DFT results

formula  system  method  remark  result
SiH3Cl on the Si-terminated PtSi(011) surface (axes b < a < c) with a precoverage of 15.8 Si per nm²  slab area 1.58 × 10⁻¹⁴ cm² per cell  rev-vdW-DF2  the search may have missed a lower arrangement of the layer  Si-H bond length within the adsorbate 1.49 Å; Si-Cl bond length within the adsorbate 2.08 Å
Si3H8 adsorbed on Si-terminated CoSi2(111) precovered with 2.7 Me-amd per nm²  1.49 nm² cell, Me-amd: N,N'-dimethylacetamidinate  rev-vdW-DF2  the layer has a lower arrangement that the search missed  Si-H bond length within the adsorbate 1.50 Å; Si-Si bond length within the adsorbate 2.35 Å